First-principles data

1. orthorhombic Ti2MoAl intermetallic (#40): HSE06 hybrid DFT density of states within about 0.2 eV of the Fermi level 0.684 states/eV per atom
2. rhombohedral strontium cadmium tin oxide (SrCdSn2O6) (#146): DFT (PBEsol) shear modulus (Hill average) 46.55 GPa, Young's modulus (Hill average) 124.4 GPa, highest zone-centre vibration of the computed cell 606.7 cm⁻¹, energy of mixing from CdSnO3 and SrSnO3 in the R-3 structure -2.713 meV/atom, Poisson's ratio (Hill average) 0.336, longitudinal speed of sound in a polycrystal 5.413 km/s
3. NaKH2 (R3m): DFT (PBEsol) computed band gap 2.65 eV
4. CoPd5 (Cmmm): PET-OMat-S (machine-learned potential) bulk modulus 155 GPa